Computed values

TmLiTe2 in I-42d by r2SCAN+rVV10 => E_form -1.25 eV/atom
RuNi3Li2O8 in P-1 by r2SCAN+U => E_form -1.26 eV/atom
CuBi2RbTeSe3 in Cmcm by r2SCAN+rVV10 => E_form -0.55 eV/atom
TiAg2Cs2Se4 in P4_2/mcm by DFT (PBE) => E_form -0.97 eV/atom
Ga2CaTe4 in P4/nbm by r2SCAN+rVV10 => E_form -0.80 eV/atom
K2PdCl6 in Fm-3m by DFT (PBE) => E_form -1.20 eV/atom [experiment: formation enthalpy -1187 kJ/mol, or -1.367 eV/atom (single crystal, 298 K)]
FeCuRb2Cl6 in R-3m by r2SCAN+rVV10 => E_form -1.58 eV/atom
MnY3N in Pm-3m by DFT (r2SCAN) => E_form -0.74 eV/atom
NiBSe in P213 by DFT (PBE) => E_form 0.35 eV/atom
WLi2Se4 in I-42m by DFT (r2SCAN) => E_form -0.80 eV/atom
HfCs2Te3 in Cmcm by r2SCAN+rVV10 => E_form -1.23 eV/atom
CdAu3Sr2 in Cm by DFT (r2SCAN) => E_form -0.71 eV/atom
Sr2MnTiO6 in Fm-3m by DFT (PBE) => E_form -2.72 eV/atom
LiCl in Pm-3n by DFT (PBE) => E_form -1.85 eV/atom [experiment: LiCl (Fm-3m): formation enthalpy -408.27 kJ/mol (powder, 298.15 K, solution calorimetry)]
VTa4B4 in Immm by DFT (PBE) => E_form -0.74 eV/atom
Mn2Mg3Na5Se10 in C2/m by DFT (PBEsol) => E_form -0.89 eV/atom